Q: What does r²SCAN give for NbCrCo (space group Imma) (at 6 GPa)?
A: The longest center-to-vertex distance in the Cr coordination polyhedron is 2.385 Å and the volumetric change is -2.289 %.